[DFT-HSE06] BaMgSiS₄ (space group P2₁/m), neutral V_S center (site 1 of 3), 28 atoms per supercell: calculated largest eigenvalue gap in the neighborhood of the Fermi level = 3.287 eV, calculated ε(lowest unoccupied) − ε(highest occupied) = 3.287 eV
[WC] zinc oxide (ZnO) (space group I4/m): calculated band gap = 1.12 eV [experiment: ZnO (phase not stated): band gap = 3.4 eV (Zn-excess phosphor)]
[DFT-PBEsol] HfNiP (space group Pnma), (010) surface, 5.5 Å thick layer: vacuum work function = 4.18 eV
[PET-OMat-S+D3(BJ) (machine-learned potential)] Rb₂Se₅ (space group C2/m), (010) surface, 17.0 Å thick layer: surface energy = 0.39 J m⁻²
[DFT-r2SCAN] Nb₂WTiO₈ (space group Cmmm), (100) surface, 10.2 Å thick layer: vacuum work function = 3.97 eV
[SevenNet-l3i5 (machine-learned potential)] ZrTa2Fe3 (space group P4/mmm): bulk modulus B_0 = 178 GPa
[HSE12s] Ce₄Cu₃PtIn₂ (space group Amm2) (remark: doubtful: the average over energy may be far from the value at the Fermi level itself, and can even change the other way): DOS near E_F (about ±0.4 eV) = 1.241 states/eV per atom
[HISS] chalcopyrite CuBSe₂ (space group I4̄2d), (110) surface, 7.4 Å thick layer (remark: doubtful: it includes the strain energy of another functional's geometry): surface energy = 0.31 J m⁻²